Calculated properties

According to HISS, a single H2O inserted into amorphous In-Ga-Zn oxide (2:1:1 cation ratio) as an intact molecule or an OH pair (at a site beside a void where it rests at charge 0 as two hydroxyls, with O bonded to Ga at 1.99 Å, In at 2.17 Å, In at 2.49 Å, and O bonded to In at 2.04 Å, In at 2.15 Å) (remark: a learned potential made the glass; not checked against measurements, and a related check on crystals missed; one site in one model) has a relative energy of the two-OH form (intact molecule taken as zero) of -0.69 eV.